trigonal Ga6In2Se5S3 (space group P3m1), +1.6% uniaxial strain along [11-20] by PBE+D3(BJ) => unit cell dimension a 3.771 angstrom, unit-cell edge length c 31.76 angstrom, density ρ 4.788 g/cm^3, mean NN distance 2.470 angstrom, shortest S–neighbor distance in the first coordination shell 2.393 angstrom, longest center-to-vertex distance in the S coordination polyhedron 2.515 angstrom
monoclinic Pt3ZrSe8 (space group P2/m) by PBE+D3(BJ) => unit cell dimension a 6.371 angstrom, b-axis lattice constant 3.751 angstrom, unit-cell edge length c 10.73 angstrom, density ρ 8.471 g/cm^3, mean NN distance 2.551 angstrom, lattice angle β of the conventional cell 90.79 degrees